Relaxed structures from a DFT study of interstitial O near the interface of Si2N2O on Si(001)

They can include metastable forms and reference structures, such as a clean host or a free molecule. Learned potentials proposed many of the starting structures, and made any amorphous part.

A periodic cell (H16N100O51Si322), relaxed in HSE06:
489
Lattice="11.5491 11.5491 0 -11.5491 11.5491 0 -0.0578 0.2343 28.0609" pbc="T T T"
O -4.159 7.454 0.087
O 7.359 7.484 0.116
N -0.169 0.194 0.151
N -0.174 11.735 0.184
N 3.544 14.889 0.35
N -7.941 14.895 0.542
Si -2.017 3.86 0.673
Si -4.951 11.459 0.726
Si 6.556 11.501 0.672
Si -5.625 7.617 0.836
Si -1.997 15.465 0.751
Si 5.89 7.669 0.863
Si 1.406 7.808 0.934
Si -10.106 11.853 0.894
Si 1.425 11.88 0.91
Si 5.138 15.239 0.939
Si 1.38 19.308 0.911
Si -1.033 7.803 1.022
Si -1.79 11.62 1.01
Si 9.734 11.636 0.975
Si -1.054 19.355 1.012
Si -6.347 15.272 1.084
Si 2.122 15.575 1.136
Si 2.138 3.973 1.302
Si -1.887 5.836 2.056
Si -5.551 9.614 2.117
Si 5.979 9.667 2.109
Si -9.626 9.789 2.054
Si 1.926 9.823 2.09
Si 5.833 13.354 2.128
Si -1.9 17.425 2.107
Si -2.009 2.045 2.243
Si 5.62 5.769 2.243
Si -5.671 13.331 2.179
Si 5.611 17.26 2.186
Si -1.754 9.661 2.29
Si -1.984 13.597 2.261
Si -1.768 21.225 2.261
Si 1.947 6.002 2.392
Si 1.707 13.643 2.414
Si 1.948 17.528 2.369
Si 1.713 2.014 2.477
Si -3.87 5.804 3.433
Si -7.622 9.745 3.389
Si 3.927 9.765 3.408
Si -7.698 13.431 3.53
Si 3.83 13.463 3.497
Si -3.872 17.382 3.478
Si -0.058 5.779 3.603
Si -3.732 9.605 3.592
Si 7.806 9.624 3.576
Si -3.863 13.523 3.636
Si 7.649 13.53 3.599
Si -0.044 17.326 3.61
Si 0.114 21.296 3.625
Si 3.842 5.942 3.726
Si 0.12 9.753 3.654
Si 3.853 17.48 3.691
Si -0.184 2.029 3.752
Si -0.152 13.598 3.75
Si -3.855 3.937 4.894
Si -3.839 7.686 4.918
Si 0 7.762 4.933
Si -7.663 7.891 4.925
Si 3.885 7.908 4.945
Si -7.689 11.567 4.918
Si -3.819 11.565 4.94
Si 3.847 11.601 4.906
Si 7.716 11.581 4.922
Si -7.697 15.425 4.878
Si 3.854 15.432 4.869
Si -3.854 15.491 4.913
Si -3.841 19.268 4.934
Si 0.004 19.316 4.925
Si -0.027 0.069 5.026
Si -0.052 3.944 5.046
Si -0.018 11.635 5.032
Si -0.052 15.5 5.059
Si 5.764 15.488 6.246
Si -1.987 3.938 6.335
Si 1.943 3.89 6.273
Si -1.928 7.748 6.31
Si -5.758 7.797 6.302
Si 1.937 7.786 6.288
Si 5.789 7.808 6.317
Si -9.61 11.617 6.304
Si -5.764 11.602 6.278
Si 1.942 11.626 6.31
Si 5.775 11.615 6.268
Si 9.591 11.594 6.348
Si 1.95 15.447 6.273
Si -5.788 15.487 6.257
Si -1.986 15.493 6.347
Si -1.922 19.307 6.31
Si 1.941 19.336 6.278
Si -1.946 11.596 6.357
Si 1.948 5.823 7.617
Si 5.747 5.843 7.644
Si -5.778 13.561 7.616
Si 5.775 13.566 7.613
Si 1.951 17.378 7.615
Si 5.748 17.389 7.639
Si -1.95 5.838 7.694
Si -9.642 9.699 7.663
Si -5.769 9.716 7.674
Si -1.958 9.674 7.697
Si 1.905 9.702 7.666
Si 5.774 9.73 7.676
Si 9.588 9.68 7.699
Si -9.617 13.545 7.656
Si 9.594 13.55 7.667
Si -1.958 13.552 7.675
Si 1.935 13.554 7.658
Si -1.95 17.396 7.697
Si -0.011 2.004 8.998
Si -3.889 5.836 9.027
Si 0.019 5.799 8.986
Si 3.83 5.817 9.015
Si -7.71 9.719 9.021
Si -0.011 9.693 9.03
Si 3.836 9.72 9.023
Si -7.695 13.578 8.996
Si -3.886 13.566 9.017
Si -0.009 13.559 8.999
Si 3.858 13.582 8.994
Si 7.669 13.565 9.013
Si -3.89 17.388 9.031
Si 0.022 17.354 8.984
Si 3.833 17.372 9.013
Si -0.01 21.245 9.028
Si -3.879 9.725 9.062
Si 7.667 9.726 9.063
Si 0.008 7.722 10.324
Si 3.823 7.757 10.328
Si 0.009 19.274 10.321
Si 3.828 19.31 10.331
Si -0.014 0.099 10.367
Si -0.002 3.9 10.402
Si -3.9 7.767 10.357
Si 7.647 7.768 10.362
Si -7.711 11.681 10.365
Si -3.891 11.679 10.404
Si -0.017 11.651 10.362
Si 3.84 11.685 10.362
Si 7.668 11.678 10.405
Si -7.732 15.457 10.421
Si -3.886 15.46 10.418
Si -0.004 15.456 10.4
Si 3.819 15.462 10.416
Si 7.666 15.458 10.414
Si -1.936 7.735 11.632
Si -1.931 19.28 11.633
Si -5.826 7.735 11.703
Si 5.716 7.727 11.7
Si 1.917 7.76 11.692
Si -9.635 11.724 11.723
Si -1.94 11.673 11.718
Si 1.913 11.722 11.714
Si 9.615 11.66 11.728
Si 1.918 19.318 11.69
Si -1.936 3.898 11.763
Si 1.893 3.904 11.819
Si -5.823 11.69 11.769
Si 5.733 11.692 11.761
Si -5.817 15.438 11.792
Si 5.734 15.443 11.787
Si -1.937 15.454 11.764
Si 1.894 15.459 11.812
Si -1.939 9.673 12.927
Si 1.897 9.75 12.939
Si -1.923 21.205 12.942
Si -5.858 9.688 12.977
Si 5.691 9.687 12.959
Si -9.647 9.752 12.95
Si -1.98 5.869 13.052
Si 1.912 5.878 13.117
Si -5.815 17.373 13.113
Si -1.978 17.418 13.062
Si 1.913 17.434 13.109
Si 5.739 17.378 13.109
Si -1.896 1.986 13.176
Si -1.901 13.545 13.175
Si 5.717 13.572 13.244
Si -9.666 13.552 13.267
Si -5.837 13.568 13.255
Si 1.88 13.554 13.252
Si 7.656 9.527 14.177
Si -3.891 9.559 14.194
Si -0.02 9.862 14.249
Si -7.778 9.707 14.329
Si 3.774 9.717 14.307
Si -0.003 21.389 14.277
Si -0.071 6.014 14.384
Si -0.06 17.563 14.39
Si -3.882 5.785 14.457
Si 3.84 5.806 14.509
Si -3.826 13.5 14.524
Si 7.724 13.495 14.517
Si -3.884 17.329 14.462
Si 3.838 17.373 14.497
Si -0.044 2.054 14.692
Si -7.765 13.543 14.71
Si 3.781 13.546 14.687
Si -0.041 13.612 14.682
Si 7.637 11.352 15.55
Si -0.059 8.044 15.632
Si -3.902 11.379 15.589
Si 7.579 7.749 15.725
Si -3.971 7.764 15.71
Si 3.768 7.831 15.684
Si 3.759 19.371 15.718
Si -0.027 19.569 15.672
Si -0.023 4.21 15.84
Si -0.008 15.762 15.848
Si -3.748 3.9 15.893
Si -7.758 11.441 15.904
Si -0.13 11.52 15.923
Si 3.78 11.453 15.88
Si -3.753 15.449 15.903
Si -0.117 23.051 15.944
Si 3.788 4.007 16.09
Si 3.776 15.57 16.055
Si 5.821 10.662 16.844
Si -2.03 8.252 16.889
Si -5.711 10.689 16.896
Si -2.014 19.782 16.894
Si 1.832 7.925 17.007
Si -5.908 8.185 17.047
Si 5.625 8.141 17.06
Si 9.333 11.111 17.125
Si 1.845 19.44 17.099
Si -2.198 11.132 17.161
Si 1.809 11.141 17.232
Si -5.671 15.208 17.239
Si 5.851 15.224 17.182
Si -1.84 4.452 17.313
Si 1.768 4.656 17.314
Si -9.721 11.1 17.261
Si -1.832 15.987 17.305
Si 1.788 16.221 17.328
N 1.678 6.367 17.883
N 1.877 9.494 17.942
O 9.186 12.559 17.927
N -2.48 9.612 18.04
N 9.072 9.596 18.034
O -2.275 12.547 18.027
N 1.691 17.879 18.037
N 1.899 21.006 18.012
N 5.997 13.733 18.207
H -1.532 3.378 18.278
N -5.463 13.725 18.257
H -1.507 14.915 18.267
O 1.438 3.413 18.373
Si -1.79 6.629 18.444
O 5.293 7.212 18.418
O -6.234 7.275 18.413
Si -1.784 18.149 18.448
O 1.484 15.086 18.492
N -9.601 12.188 18.598
N 1.913 12.243 18.584
N -5.268 16.211 18.645
N 6.246 16.234 18.592
Si -5.4 12.036 18.735
Si 6.088 12.027 18.654
N -3.303 7.192 19.089
N -3.3 18.709 19.063
Si 1.707 2.198 19.396
Si 5.452 5.933 19.444
Si 8.754 12.97 19.418
Si 1.708 13.781 19.414
Si 5.48 17.536 19.407
N -0.512 7.144 19.54
Si 8.27 8.85 19.456
Si -3.257 8.883 19.488
N 4.802 11.187 19.528
Si -2.711 12.992 19.508
Si -4.92 14.78 19.515
Si 6.56 14.79 19.45
Si 1.141 6.6 19.555
N -6.698 11.222 19.618
N -0.528 18.627 19.621
Si 1.641 9.508 19.654
Si -8.236 11.914 19.711
Si 3.288 11.916 19.687
Si 1.118 18.145 19.687
Si 1.658 21.048 19.725
N 7.413 11.983 19.811
H -3.646 6.703 19.909
O 6.776 9.358 19.93
N -4.075 12.036 19.908
N -8.19 13.622 19.938
N 8.148 14.515 19.898
H -3.685 18.218 19.863
O -4.727 9.434 20.003
O 0.076 9.729 20.036
N 3.343 13.62 19.969
N -3.306 14.56 19.96
N 4.082 16.713 19.998
N 4.108 5.083 20.073
O 0.08 21.232 20.078
N 2.091 7.973 20.265
N 1.341 5.263 20.426
O 10.032 12.636 20.35
N 2.108 19.499 20.369
O -1.437 12.72 20.471
N 2.513 10.671 20.602
Si -0.68 8.432 20.678
Si 5.429 9.975 20.692
N -9.023 10.68 20.662
Si -7.426 14.963 20.669
Si 4.08 14.993 20.65
Si -0.718 19.961 20.715
O -5.308 6.491 20.814
Si -6.048 10.066 20.802
O 5.665 14.673 20.813
N 1.33 16.91 20.799
O -5.286 17.997 20.826
N 0.805 2.253 20.944
N -2.301 8.826 20.929
N 0.79 14.072 20.933
O -5.841 14.594 20.861
N -2.343 20.336 20.92
Si 2.774 5.356 21.175
Si 2.989 17.068 21.256
N 4.684 8.541 21.405
Si -0.804 1.984 21.491
N -6.813 8.63 21.469
Si 7.371 11.83 21.52
Si -4.1 11.909 21.628
Si -0.707 13.627 21.602
Si 8.307 14.733 21.615
O -1.642 3.368 21.676
Si 3.011 8.073 21.745
Si -3.107 14.821 21.662
O -1.505 15.057 21.794
Si 1.327 15.484 21.779
Si 3.083 19.74 21.834
N 3.051 3.813 21.91
N 5.904 11.096 21.939
N 3.04 15.465 21.877
H -3.935 4.375 22.09
Si 5.865 7.423 22.081
Si -5.639 7.463 22.103
O -0.022 8.176 22.149
N -5.611 11.254 22.053
H -3.866 15.988 22.085
Si 1.507 3.236 22.184
O -0.068 19.696 22.186
Si 2.384 10.755 22.275
Si -9.145 10.888 22.335
N 8.556 10.918 22.313
N -2.891 10.981 22.368
N 7.877 13.254 22.427
N 2.944 6.515 22.46
Si 8.633 9.246 22.459
Si -2.854 9.291 22.472
N -3.5 13.339 22.499
N 3.08 18.177 22.531
O 0.392 4.357 22.608
N -4.362 8.461 22.747
N 7.164 8.357 22.769
O 1.044 11.431 22.825
O 3.544 11.673 22.844
O -8.034 11.958 22.799
N 2.534 9.211 22.934
O -10.525 11.452 22.91
N -8.939 9.347 23.013
N -1.005 1.329 23.129
Si 5.087 11.845 23.22
N -0.803 12.981 23.227
H -5.247 13.971 23.193
Si -6.501 12.027 23.302
H 6.006 14.052 23.322
Si 8.96 12.209 23.357
Si -2.41 12.264 23.413
N 5.127 13.56 23.35
N 0.804 15.846 23.434
N -6.136 6.39 23.473
N 5.309 6.398 23.478
N -6.132 13.702 23.616
Si -0.435 8.023 23.706
H 6.79 8.701 23.652
H -4.715 8.753 23.657
Si -0.497 19.599 23.743
N 1.568 2.452 23.753
Si 0.526 1.105 23.87
Si -0.271 4.925 23.927
O -3.542 5.991 23.907
N -0.998 6.445 23.876
N -1.788 9.108 23.89
Si 0.815 12.634 23.884
N 2.182 13.699 23.948
N -1.848 20.673 23.887
Si 3.659 6.042 23.961
O -3.702 17.297 24.016
Si 3.801 17.534 23.992
N -1.1 18.028 23.966
Si 3.862 14.156 24.285
N 3.498 15.873 24.431
Si -0.235 16.66 24.433
N 3.609 4.346 24.491
Si -4.978 5.951 24.608
Si 2.171 9.32 24.595
Si -5.156 17.451 24.638
Si 1.892 15.249 24.66
Si 2.149 20.919 24.654
Si -2.245 5.882 24.842
N 0.863 8.178 24.849
N 5.432 11.357 24.813
Si -6.741 14.77 24.776
N 0.862 19.733 24.817
Si 2.075 3.631 24.905
N -1.586 4.275 24.919
N 1.082 5.035 24.924
H 1.714 10.643 24.894
N -6.277 11.39 24.87
N 8.457 11.537 24.899
N -2.997 11.552 24.927
Si -2.368 17.407 24.883
H -9.872 10.673 25.01
H 5.173 10.431 25.129
H -6.616 10.474 25.142
N -1.633 15.857 25.054
O 6.515 16.008 25.237
Si -2.293 10.009 25.265
Si 9.156 10.014 25.257
O -5.374 15.825 25.257
N 3.198 6.842 25.428
O -11.008 12.27 25.441
N 3.22 18.345 25.41
O 0.6 12.259 25.453
O -8.128 9.309 25.745
O 3.476 9.342 25.656
O -5.039 7.093 25.771
O 6.417 6.942 25.868
N 0.678 17.085 25.875
Si 1.523 18.533 25.866
Si 1.519 7.029 25.954
N 4.134 13.626 25.952
O 8.031 9.118 26.051
O -3.392 9.155 26.114
Si -6.08 12.486 26.14
Si 5.431 12.531 26.056
N 6.879 13.503 26.14
N -7.212 13.789 26.132
N 0.775 5.567 26.247
O -2.544 6.649 26.246
N -4.615 13.45 26.227
O -1.092 10.473 26.272
N 9.796 13.242 26.298
N 1.655 14.803 26.333
O -2.643 18.196 26.27
O -1.185 22.018 26.265
Si -1.706 3.395 26.379
Si -3.217 12.468 26.413
Si 8.255 12.512 26.362
N -1.705 13.253 26.374
N 1.82 3.174 26.519
Si 10.965 11.989 26.542
Si -1.723 14.94 26.475
Si -3.771 7.667 26.598
Si 3.564 8.04 26.635
Si -0.514 11.991 26.558
Si 6.92 15.168 26.582
Si -3.863 19.203 26.621
Si 3.553 19.503 26.649
Si -4.632 15.069 26.755
Si 2.964 13.991 27.139
N -3.099 3.896 27.279
Si -8.44 13.996 27.337
Si 0.832 15.978 27.259
Si 0.875 4.303 27.438
N 2.025 7.839 27.409
N -3.124 15.435 27.362
N 1.991 19.224 27.388
O -6.054 11.623 27.515
O 5.465 11.68 27.459
O 5.886 15.756 27.638
N -0.705 3.823 27.706
O -6.815 8.026 27.715
O 4.752 8.095 27.7
H -1.496 8.202 27.675
N -0.719 15.522 27.723
O -5.662 15.78 27.719
H -1.529 19.718 27.663
O 2.43 12.577 27.799
O -8.971 12.53 27.876
N -3.356 11.793 28.043
N 8.159 11.829 28.005

A periodic cell (H16N100O51Si322, charge -1, net moment 1 μB), relaxed in HSE06:
489
Lattice="11.5491 11.5491 0 -11.5491 11.5491 0 -0.0578 0.2343 28.0609" pbc="T T T"
N -0.205 0.258 0.076
O -4.264 7.524 0.078
O 7.413 7.483 0.14
N -0.2 11.776 0.184
N 3.517 14.887 0.367
N -7.992 14.937 0.523
Si -4.979 11.514 0.707
Si 6.552 11.508 0.655
Si -2.022 3.868 0.757
Si -5.717 7.683 0.835
Si -2.019 15.47 0.751
Si 5.943 7.653 0.88
Si 9.732 11.665 0.918
Si -10.176 11.937 0.851
Si 1.397 11.9 0.912
Si 5.109 15.255 0.945
Si 1.366 19.333 0.903
Si -1.038 7.813 1.009
Si 1.409 7.845 0.975
Si -1.824 11.652 0.997
Si -6.384 15.286 1.034
Si -1.058 19.362 1.027
Si 2.098 15.589 1.139
Si 2.108 4.042 1.292
Si -9.645 9.845 2.01
Si -1.892 5.865 2.082
Si -5.586 9.668 2.113
Si 5.982 9.674 2.1
Si 1.906 9.857 2.114
Si 5.822 13.363 2.119
Si -1.905 17.425 2.113
Si 5.629 5.758 2.242
Si -5.701 13.365 2.165
Si 5.577 17.294 2.171
Si -1.769 21.259 2.235
Si -2.013 2.032 2.27
Si -1.777 9.678 2.264
Si -1.994 13.614 2.27
Si 1.949 6.039 2.428
Si 1.687 13.659 2.418
Si 1.939 17.549 2.363
Si 1.685 2.069 2.46
Si -3.895 5.828 3.424
Si -7.653 9.78 3.377
Si 3.925 9.778 3.404
Si -7.724 13.453 3.513
Si 3.818 13.472 3.49
Si -3.873 17.381 3.486
Si -0.064 5.798 3.623
Si -3.753 9.621 3.575
Si 7.81 9.643 3.564
Si -3.887 13.54 3.625
Si 7.632 13.531 3.601
Si -0.049 17.335 3.609
Si 0.11 21.317 3.603
Si 3.856 5.958 3.734
Si 0.088 9.769 3.654
Si 3.837 17.491 3.694
Si -0.188 2.036 3.767
Si -0.167 13.602 3.759
Si -3.871 3.948 4.881
Si -3.856 7.704 4.911
Si -0.012 7.779 4.94
Si -7.679 7.912 4.912
Si 3.888 7.923 4.948
Si -7.71 11.592 4.91
Si -3.834 11.578 4.926
Si 3.843 11.61 4.904
Si 7.705 11.585 4.925
Si -7.704 15.435 4.876
Si 3.844 15.438 4.867
Si -3.859 15.494 4.919
Si -3.843 19.281 4.923
Si 0.001 19.333 4.911
Si -0.028 0.073 5.026
Si -0.031 11.642 5.038
Si -0.061 3.954 5.055
Si -0.055 15.507 5.059
Si 5.755 15.49 6.242
Si -2.003 3.943 6.329
Si 1.938 3.896 6.275
Si -5.774 7.807 6.293
Si -1.944 7.755 6.306
Si 1.933 7.795 6.285
Si 5.792 7.82 6.316
Si -9.617 11.62 6.308
Si -5.778 11.608 6.266
Si 1.936 11.626 6.308
Si 5.767 11.617 6.27
Si 9.587 11.598 6.342
Si 1.944 15.446 6.275
Si -5.795 15.487 6.256
Si -1.989 15.493 6.349
Si -1.925 19.314 6.3
Si 1.933 19.343 6.272
Si -1.963 11.602 6.353
Si 1.945 5.829 7.614
Si 5.745 5.847 7.637
Si -5.781 13.559 7.614
Si 5.769 13.567 7.612
Si 1.945 17.38 7.61
Si 5.739 17.393 7.629
Si -1.96 5.84 7.687
Si -9.645 9.699 7.663
Si -5.779 9.722 7.666
Si -1.968 9.679 7.693
Si 1.904 9.705 7.667
Si 5.771 9.734 7.679
Si 9.585 9.683 7.692
Si -9.622 13.548 7.657
Si -1.961 13.551 7.676
Si 1.931 13.551 7.659
Si 9.585 13.551 7.663
Si -1.953 17.4 7.69
Si -0.018 2.001 8.994
Si -3.896 5.829 9.019
Si 0.012 5.798 8.977
Si 3.83 5.819 9.011
Si -7.713 9.712 9.019
Si -0.017 9.692 9.025
Si 3.834 9.719 9.025
Si -0.012 13.549 9.001
Si -7.696 13.57 8.994
Si -3.887 13.557 9.017
Si 3.855 13.574 8.997
Si 7.663 13.556 9.014
Si 0.016 17.347 8.979
Si -3.893 17.384 9.024
Si 3.829 17.365 9.009
Si -0.015 21.239 9.024
Si -3.888 9.722 9.054
Si 7.668 9.727 9.059
Si 0.005 7.719 10.315
Si -3.901 7.76 10.343
Si 3.827 7.755 10.328
Si 0.005 19.266 10.316
Si 3.829 19.299 10.327
Si -0.02 0.093 10.361
Si -0.007 3.897 10.394
Si 7.647 7.766 10.35
Si -0.017 11.641 10.368
Si -7.708 11.671 10.363
Si -3.884 11.667 10.406
Si 3.838 11.676 10.37
Si 7.661 11.67 10.41
Si -0.005 15.447 10.399
Si 7.661 15.45 10.41
Si -7.73 15.453 10.412
Si -3.884 15.452 10.411
Si 3.818 15.454 10.416
Si -1.94 7.728 11.621
Si -1.937 19.264 11.626
Si -5.819 7.711 11.691
Si 5.725 7.732 11.694
Si 1.916 7.754 11.682
Si 9.611 11.648 11.727
Si -9.637 11.706 11.712
Si -1.936 11.651 11.73
Si 1.911 11.706 11.724
Si 1.916 19.298 11.681
Si -1.94 3.887 11.757
Si 1.893 3.894 11.805
Si -5.815 11.669 11.765
Si 5.727 11.674 11.775
Si -5.813 15.428 11.783
Si -1.938 15.435 11.763
Si 1.893 15.441 11.812
Si 5.734 15.424 11.789
Si -1.925 9.647 12.943
Si -9.648 9.73 12.936
Si 1.9 9.73 12.949
Si -1.935 21.187 12.934
Si -1.989 5.862 13.037
Si -5.834 9.657 12.963
Si 5.689 9.672 12.987
Si 1.916 5.869 13.099
Si -5.796 17.372 13.088
Si -1.979 17.401 13.055
Si 1.915 17.415 13.104
Si 5.747 17.359 13.107
Si -9.666 13.537 13.246
Si -1.899 13.525 13.182
Si 9.649 13.524 13.174
Si -5.827 13.551 13.242
Si 1.882 13.537 13.261
Si 5.714 13.554 13.254
Si -3.876 9.53 14.205
Si 7.66 9.527 14.201
Si -7.761 9.66 14.289
Si 3.761 9.682 14.336
Si -0.005 9.815 14.277
Si -0.011 21.354 14.255
Si -0.075 6.002 14.355
Si -0.062 17.53 14.38
Si -3.875 5.77 14.461
Si 3.861 5.809 14.468
Si -3.825 13.48 14.529
Si 7.725 13.48 14.524
Si -3.882 17.319 14.459
Si 3.844 17.34 14.489
Si -0.037 2.03 14.675
Si -7.761 13.517 14.679
Si 3.779 13.519 14.704
Si -0.039 13.579 14.692
Si -3.894 11.354 15.594
Si 7.648 11.352 15.584
Si -3.947 7.738 15.733
Si 3.757 7.788 15.718
Si -0.039 7.989 15.666
Si -3.973 19.283 15.73
Si 3.77 19.337 15.7
Si -0.033 19.533 15.656
Si -0.026 4.203 15.8
Si -7.738 11.394 15.842
Si -0.01 15.732 15.846
Si -3.745 3.884 15.897
Si 3.776 11.42 15.907
Si -0.122 11.478 15.941
Si -3.75 15.437 15.901
Si -0.123 23.014 15.913
Si 3.826 4.008 16.017
Si 3.787 15.547 16.063
Si -2.001 8.208 16.931
Si -5.712 10.665 16.886
Si 5.825 10.656 16.87
Si -2.013 19.759 16.892
Si -5.905 8.16 17.044
Si 1.831 7.848 17.085
Si 5.624 8.129 17.076
Si 1.845 19.382 17.069
Si 1.814 4.669 17.206
Si -9.698 11.01 17.156
Si -2.192 11.104 17.172
Si 9.353 11.106 17.158
Si -5.672 15.197 17.226
Si 5.864 15.216 17.205
Si -1.823 4.412 17.307
Si 1.807 11.086 17.27
Si -1.833 15.97 17.305
Si 1.788 16.184 17.324
N 1.674 6.277 18.013
N 1.879 9.422 17.986
N 9.079 9.574 18.024
O -2.26 12.541 18.006
O 9.274 12.521 18.009
N 1.683 17.84 18.025
N 1.905 20.949 17.958
N -2.459 9.58 18.06
N -5.456 13.708 18.234
N 6.015 13.733 18.219
H -1.487 3.331 18.252
O 1.573 3.444 18.252
H -1.511 14.897 18.266
O 5.27 7.199 18.43
O -6.239 7.253 18.408
N -9.538 12.127 18.445
Si -1.786 6.561 18.483
O 1.484 15.043 18.482
Si -1.799 18.128 18.45
N 1.898 12.202 18.607
N -5.318 16.196 18.648
N 6.266 16.227 18.608
Si -5.392 12.017 18.722
Si 6.096 12.033 18.679
N -3.293 7.148 19.101
N -3.315 18.696 19.064
Si 1.709 2.128 19.167
Si 1.704 13.751 19.424
Si 5.478 17.52 19.415
Si 5.426 5.926 19.461
Si -3.246 8.84 19.501
Si 8.268 8.844 19.451
N 4.796 11.177 19.53
Si -2.706 13.005 19.482
Si 8.805 12.959 19.494
Si -4.944 14.763 19.506
Si 6.596 14.781 19.473
N -6.679 11.202 19.617
Si -8.231 11.873 19.636
N -0.539 18.593 19.614
Si 1.109 6.466 19.688
N -0.535 6.972 19.677
Si 1.632 9.398 19.692
Si 3.273 11.874 19.708
Si 1.109 18.116 19.678
Si 1.646 21.015 19.669
N 7.413 12.003 19.827
N -8.208 13.582 19.82
H -3.657 6.667 19.917
O 6.777 9.368 19.897
N -4.051 12.018 19.871
N 8.187 14.523 19.92
H -3.698 18.212 19.87
O -4.727 9.385 19.966
N 3.335 13.586 19.983
N -3.332 14.559 19.956
N 4.083 16.691 19.999
O 0.067 21.2 20.005
N 4.056 5.07 20.083
O 0.062 9.584 20.052
N 2.073 7.842 20.337
N 2.098 19.476 20.337
O -1.433 12.736 20.444
N 0.656 2.374 20.477
O 9.993 12.638 20.512
N 2.491 10.592 20.6
N -9.053 10.666 20.576
Si -7.476 14.888 20.617
Si 5.451 9.987 20.696
Si 4.082 14.965 20.658
Si -0.726 19.95 20.688
N 1.319 5.178 20.777
O -5.319 6.501 20.814
Si -0.702 8.329 20.764
Si -6.028 10.029 20.785
O -5.889 14.567 20.828
O 5.667 14.654 20.812
N 1.33 16.883 20.79
O -5.326 17.98 20.844
N 0.788 14.057 20.934
N -2.342 20.341 20.903
N -2.316 8.764 20.962
Si 2.987 17.054 21.254
Si 2.932 5.341 21.361
N 4.695 8.557 21.376
Si 1.311 3.59 21.504
N -6.84 8.63 21.484
Si 7.37 11.863 21.543
Si -0.711 2.02 21.604
Si -4.043 11.885 21.59
Si -0.718 13.633 21.596
Si 8.36 14.741 21.649
O -1.599 3.416 21.747
Si -3.128 14.813 21.666
Si 3.064 8.077 21.776
O -1.523 15.059 21.775
Si 1.329 15.465 21.785
Si 3.038 19.74 21.823
N 2.995 3.687 21.889
N 5.893 11.127 21.931
N 3.042 15.452 21.882
N -5.501 11.149 22.022
H -3.923 4.377 22.083
Si 5.867 7.445 22.1
Si -5.657 7.459 22.112
H -3.892 15.972 22.111
O -0.048 8.135 22.239
O -0.067 19.703 22.153
Si 2.376 10.74 22.277
Si -9.139 10.908 22.253
N 8.527 10.922 22.317
N -2.827 10.98 22.337
Si 8.629 9.268 22.442
N 3.091 6.544 22.513
Si -2.856 9.294 22.495
N -3.498 13.319 22.476
N 7.874 13.274 22.461
N 3.048 18.178 22.524
N 7.137 8.444 22.708
O -7.88 11.78 22.686
O 0.525 2.829 22.752
N -4.376 8.464 22.758
O 1.032 11.396 22.843
O 3.527 11.72 22.751
O -10.362 11.764 22.78
N 2.577 9.211 22.957
N -9.071 9.364 22.955
N -1.006 1.192 23.17
Si 5.06 11.877 23.197
N -0.801 12.986 23.216
Si -6.392 11.891 23.261
H 5.996 14.062 23.334
Si 8.974 12.195 23.368
Si -2.406 12.268 23.407
N 5.103 13.59 23.352
H -5.347 14.042 23.36
N 0.783 15.81 23.426
N -6.165 6.367 23.454
N 5.367 6.513 23.539
N -6.239 13.589 23.491
H -4.753 8.785 23.649
H 6.769 8.778 23.597
Si 0.663 1.418 23.748
Si -0.503 19.6 23.709
Si -0.435 8.116 23.823
N 1.222 4.947 23.939
O -3.574 6.003 23.881
N -1.801 9.183 23.921
Si 0.806 12.621 23.887
O -3.622 17.604 23.878
N -1.052 18.026 23.938
N -1.854 20.665 23.863
Si 3.765 6.065 24.049
N 2.168 13.691 23.968
Si 3.77 17.547 23.992
N -1.003 6.59 24.164
N -9.157 13.842 24.171
Si 3.842 14.173 24.297
Si -7.439 14.3 24.419
N 3.464 15.889 24.447
Si -0.251 16.642 24.416
N 3.797 4.41 24.504
Si -5.009 5.972 24.607
Si 2.264 9.366 24.629
Si 2.048 20.977 24.612
Si 1.862 15.25 24.682
Si -5.028 17.59 24.66
Si 2.141 3.947 24.83
Si -0.094 5.317 24.805
N 5.379 11.385 24.792
Si -2.363 17.465 24.836
N 0.827 19.744 24.807
Si -2.334 5.913 24.884
N 0.903 8.313 24.921
H -10.047 10.731 24.892
H 1.958 10.747 24.89
N -6.199 11.375 24.875
N 8.428 11.522 24.913
N -3.027 11.599 24.917
N -1.678 15.889 25.037
N -1.549 4.394 25.128
H 5.198 10.442 25.105
Si 9.253 10.059 25.239
H -6.496 10.463 25.192
Si -2.352 10.058 25.29
O 6.554 16.049 25.282
O -4.965 16.105 25.33
O 0.59 1.075 25.368
O 0.559 12.214 25.442
N 3.204 18.392 25.394
N 3.155 6.8 25.51
O -5.151 7.165 25.72
O 3.576 9.29 25.666
O -8.246 9.384 25.717
O 6.5 7.216 25.793
N 0.706 17.056 25.839
Si 1.499 18.541 25.842
Si 1.481 7.119 26.047
Si 5.416 12.547 26.048
N 4.119 13.644 25.963
O -3.469 9.188 26.097
Si -6.103 12.554 26.119
N 6.861 13.521 26.143
N -7.342 13.726 26.078
O -0.99 22.138 26.072
O 8.269 9.189 26.21
N -4.656 13.533 26.183
O -2.743 6.623 26.299
O -1.173 10.507 26.324
Si 8.238 12.518 26.342
N 9.754 13.289 26.273
O -2.616 18.191 26.267
N 0.445 5.862 26.413
Si 11.023 12.133 26.423
Si -3.267 12.55 26.393
N -1.729 13.297 26.356
N 1.629 14.779 26.35
Si -1.74 3.418 26.493
N 1.814 3.532 26.463
Si -1.769 14.99 26.479
Si -3.895 7.715 26.589
Si -0.561 12.022 26.558
Si 6.909 15.178 26.627
Si -3.767 19.274 26.646
Si 3.49 19.576 26.619
Si 3.603 8.008 26.676
Si -4.648 15.201 26.66
Si 2.947 13.987 27.151
Si -8.534 14.125 27.249
Si 0.817 15.978 27.257
N -3.141 3.863 27.403
O 5.461 11.678 27.442
N -3.147 15.431 27.416
N 1.945 19.239 27.369
Si 0.795 4.524 27.453
N 2.073 7.903 27.473
O -6.079 11.686 27.503
O 5.829 15.775 27.63
O 4.791 8.044 27.736
O -6.892 8.131 27.702
H -1.514 8.176 27.662
N -0.738 15.559 27.716
O -5.723 15.781 27.677
H -1.497 19.711 27.669
N -0.704 3.818 27.794
O 2.424 12.569 27.81
O -9.146 12.691 27.786
N 8.149 11.845 27.992
N -3.388 11.854 28.029
